## zinc-blende Si0.5Ge0.5
GGA-PBE results
remark: doubtful: it includes the strain energy of another functional's geometry
mixing energy relative to Si and Ge in the Fd-3m structure: 23.97 meV/atom

## ordered Ta0.5Nb0.5As0.5P0.5 (Pmm2)
GGA-PBE results
ΔHf: -0.79 eV atom⁻¹

## InB3P2Sb2 (R3m), Mg substituting for In, 1 in 4
rVV10 results
remark: doubtful: it includes the strain energy of another functional's geometry
substitution energy E_sub: -1.13 eV

## O2Si (C2), point defect Al(Si) (site 2 of 3), substituted fraction x = 1/8
GGA-PBEsol results
net spin magnetisation per cell: 1 Bohr magnetons
largest local magnetic moment (spin contribution): 0.129 Bohr magnetons

## O2SZn3 (Imm2), (100) facet, film thickness 3.5 Å
PBE+D3(BJ) results
calculated min. direct gap: 2.665 eV

## AsB2InP2 (I-4m2), point defect C(P), substituted fraction x = 1/10
GGA-PBEsol results
substitution energy E_sub: 1.37 eV

## Al5C6Nb (C2/m)
GGA-PBE results
ΔHf: 0.28 eV atom⁻¹

## In2PSb (R3m), (11-20) surface, 8.9 Å film
GGA-PBE results
conduction band minimum below the vacuum level: 4.01 eV

## MoSeTe (R3m)
PBE+D3(BJ) results
volume: 21.8 A^3/atom

## ordered PbS0.5Se0.5 (P4mm), (110) facet, film thickness 9.2 Å
r2SCAN meta-GGA results
specific surface energy: 0.28 J m⁻²

## NiPd (Pmmn)
GGA-PBE results
volume: 13.3 A^3/atom

## Ga2Al3P5 (Cm), (010) surface, 3.9 Å film
HSE06@PBE results
calculated band-gap energy: 2.93 eV

## CHfNNb (P4/mmm), (110) facet, film thickness 4.5 Å
PET-OMat-S (machine-learned potential) results
specific surface energy: 1.33 J m⁻²

## Nb4S8V (P63/mmc), neutral point defect S(i), calculated in a cell of 26 atoms
GGA-PBEsol results
density of electronic states g(E) within roughly 0.4 eV on either side of the Fermi level: 0.268 states/eV per atom
spin polarization near the Fermi level: 40.94 %
net spin magnetisation per cell: 2.266 Bohr magnetons
largest local magnetic moment (spin contribution): 1.387 Bohr magnetons

## NiScSi (Pnma), (010) facet, film thickness 8.0 Å
GGA-PBE results
calculated band-gap energy: 0.00 eV

## In2MgN4Sn (Pm)
GGA-PBEsol results
mean In–neighbor distance (4 nearest neighbors): 2.150 Å

## YAlO3, (11-20) film, about 8 Å thick (on the ordered crystal's own axes)
GGA-PBEsol results
length of lattice vector a: 5.181 Å
cell parameter along the b axis: 7.381 Å
⟨dNN⟩: 1.929 Å
thickness t measured between outermost atomic centres: 7.138 Å

## C49 Si2Ti, (001) facet, film thickness 3.6 Å
GGA-PBE results
density of electronic states g(E) within roughly 0.2 eV on either side of the Fermi level: 0.664 states/eV per atom

## C2SiW (Pmn21), (010) facet, film thickness 13.3 Å
GGA-PBEsol results
⟨dNN⟩: 1.902 Å
z_max − z_min of the slab's atomic positions: 11.61 Å
minimum distance between any two atoms: 1.863 Å

## SSe3TaW (P3m1), neutral point defect V(Se) (site 1 of 3), calculated in a cell of 24 atoms
MS2 results
remark: doubtful
density of electronic states g(E) within roughly 0.4 eV on either side of the Fermi level: 0.328 states/eV per atom

## Nb, slab cut parallel to the (110) plane, roughly 12 Å in thickness, outermost Nb sites occupied by Ni
GGA-PBE results
density of electronic states g(E) within roughly 0.2 eV on either side of the Fermi level: 1.269 states/eV per atom

## ordered WS1.75Se0.25 (Cm), neutral point defect W(i), calculated in a cell of 24 atoms
PBE+D3(BJ) results
remark: doubtful
net spin magnetisation per cell: 0.144 Bohr magnetons
largest local magnetic moment (spin contribution): 0.044 Bohr magnetons

## CoGeIrSi (P21), (100) facet, film thickness 13.9 Å
revPBE results
remark: doubtful: it includes the strain energy of another functional's geometry
specific surface energy: 1.37 J m⁻²

## B20 MnSi (P213), neutral Si vacancy, 32-atom cell, Mn-rich
r2SCAN meta-GGA results
formation energy: 1.44 eV